Calculated properties

Calculations on Cu5MnO4 (No. 14) with r²SCAN+U yield a magnetic moment per atom of 0.00 μB/atom.

With r2SCAN, we obtain for Zr3Mo2Co2Si2 (No. 129) (remark: the magnetic order is undecided) a magnetic moment per atom of 0.27 μB/atom.

Calculations on Ca3LaAs3 (No. 198) with r2SCAN yield a magnetic moment per atom of 0.00 μB/atom.

With r2SCAN, we obtain for ordered Zr0.5Ti0.5MnGe (No. 189) a magnetic moment per atom of 0.91 μB/atom.

Calculations on AlB2-type zirconium diboride with r2SCAN yield a magnetic moment per atom of 0.00 μB/atom.

With r2SCAN, we obtain for Fe2Al5Ge3 (No. 36) a magnetic moment per atom of 0.00 μB/atom.

With r²SCAN+rVV10, we obtain for AuInTe2 (No. 135) a magnetic moment per atom of 0.00 μB/atom.

Calculations on Ag2Cu2O2(SeO3) (No. 11) with r²SCAN+rVV10 yield a magnetic moment per atom of 0.00 μB/atom.

With r²SCAN+rVV10, we obtain for ZrAg4As3 (No. 6) a magnetic moment per atom of 0.00 μB/atom.

Calculations on Mo2Sb3P2 (No. 47) with r²SCAN+rVV10 yield a magnetic moment per atom of 0.00 μB/atom.

Calculations on zinc oxide (No. 194) with r2SCAN yield a magnetic moment per atom of 0.00 μB/atom. Experimentally, ZnO (P63mc) has a saturation moment per atom of 0.0045 μB (298 K, defect-induced, 480 nm sputtered oxygen-tuned film; thicker films diamagnetic, SQUID magnetometry).

Calculations on YAuSe2 (No. 156) with r²SCAN+rVV10 yield a magnetic moment per atom of 0.00 μB/atom.

Calculations on SrCu4O3 (C2/m) with r2SCAN yield a magnetic moment per atom of 0.00 μB/atom.

Calculations on molybdenum pentoxide (No. 15) with HSE06 yield a magnetic moment per atom of 0.00 μB/atom.

Calculations on SrLa2MnO6 (No. 15) with r²SCAN+U yield a magnetic moment per atom of 0.00 μB/atom.

Calculations on BiSbCl8 (No. 62) with r2SCAN yield a magnetic moment per atom of 0.00 μB/atom.

Calculations on VPd5 (I41/amd) with r2SCAN yield a magnetic moment per atom of 0.00 μB/atom.

With r²SCAN+rVV10, we obtain for titanium(IV) carbonate (No. 205) a magnetic moment per atom of 0.00 μB/atom.

Calculations on MgSiTeO5 (No. 2) with r²SCAN+rVV10 yield a magnetic moment per atom of 0.00 μB/atom.

With PBEsol, we obtain for Mn2NbAl (No. 225) a magnetic moment per atom of 0.50 μB/atom.

With r2SCAN, we obtain for Be4Sn5As4 (F-43m) a magnetic moment per atom of 0.00 μB/atom.

Calculations on Ba2NiRuTe6 (No. 187) with r2SCAN yield a magnetic moment per atom of 0.00 μB/atom.

Calculations on magnesium metaborate (No. 82) with r2SCAN yield a magnetic moment per atom of 0.00 μB/atom.

With r2SCAN, we obtain for ZrMnAs2 (No. 164) a magnetic moment per atom of 0.00 μB/atom.